| compound | symmetry | system | theory | remark | result |
|---|---|---|---|---|---|
| aluminum antimonide | F-43m | antimony recoil atom, E_PKA = 13.1 eV, single run, coordination 4 Al, 144-atom box, 0 K, recoil angle ≈3° to [111] and 68° to a PKA-to-neighbor bond vector, impact parameter b = 2.3 Å for Al 4.6 Å ahead | RPBE on r²SCAN geometries | not checked against measurements | energy stored in the relaxed damage 5.64 eV |
| molybdenum disulfide | - | sulfur recoil atom, 2H, atom with 3 Mo neighbours, 150-atom supercell, 0 K, lattice constants from r2SCAN+rVV10, PKA direction ≈3° from [0001], 47° from the direction to a bonded neighbour, path passing 0.2 Å from the S atom 3.1 Å along it | r²SCAN molecular dynamics | not checked against measurements | energy stored in the relaxed damage (after a recoil of 32.6 eV) 6.79 eV; energy stored in the relaxed damage (after a recoil of 35.7 eV) 5.98 eV |
| gallium nitride | P6_3mc | gallium recoil atom, wurtzite, PKA bonded to 4 N, 192-atom supercell at 0 K, recoil along [-0.7 1 -0.3 0.12], 50° from the nearest bond direction, impact parameter 0.8 Å to the Ga atom 3.1 Å ahead, single trajectory at 35.7 eV recoil energy | r²SCAN | not checked against measurements | energy stored in the relaxed damage 11.76 eV |
| InGaAs2 | - | recoiling Ga atom, CuAu-ordered zinc blende structure, bonded to 4 As, 144-atom cell at 0 K, kicked about 3° off [100], 51° from pointing at a bonded neighbour, on a line that passes 1.9 Å from the As atom 4.5 Å ahead, one trajectory after a recoil of 17.2 eV | HSE06 on r²SCAN geometries | not checked against measurements | energy stored in the relaxed damage 4.96 eV |